| Formula | Symmetry | Theory | Result |
|---|---|---|---|
| Ba2AlSbS5 | No. 62 | r2SCAN+rVV10 | avg. Bader charge (Ba) 1.52 e; avg. Bader charge (Al) 2.33 e; avg. Bader charge (Sb) 1.29 e; avg. Bader charge (S) -1.33 e |
| VCr3Al2 | P4mm | DFT (r2SCAN) | avg. Bader charge (V) 0.32 e; avg. Bader charge (Cr) -0.30 e; avg. Bader charge (Al) 0.29 e |
| RaLa2CoS5 | No. 140 | DFT (r2SCAN) | avg. Bader charge (Ra) 1.56 e; avg. Bader charge (La) 1.91 e; avg. Bader charge (Co) 0.89 e; avg. Bader charge (S) -1.25 e |
| ZrPd3Au3 | No. 176 | DFT (r2SCAN) | avg. Bader charge (Zr) 1.89 e; avg. Bader charge (Pd) -0.12 e; avg. Bader charge (Au) -0.51 e |